Ac3SbSe2 (P63/mmc), element: F | r2SCAN+rVV10 | computed band gap once filled with F 0.00 eV